We ran WC on Sc$_2$O$_2$S (space group P$\bar{3}$m1) ((0001) biaxial strain, ε = +1.5%) and found that its strain energy is 4.805 meV/atom and its avg. in-plane stress (+ = tension) is 3.810 GPa. When GaZn$_3$Ni$_3$ (space group R$\bar{3}$m) is calculated with HSE06 (remark: doubtful), the density of states N(E) averaged over approximately E$_F$ ± 0.2 eV is 0.264 states/eV per atom. We ran r²SCAN on ZnSr$_2$O$_3$ (space group Immm) (remark: doubtful: two programs disagree under PBEsol) and found that its conduction-band effective mass is 0.41 m₀. We ran MACE-MPA-0 (machine-learned potential) on Hf3MoC4 (space group Cmmm) and found that its lowest zone-center optical phonon frequency (negative if imaginary) is 80.21 cm⁻¹.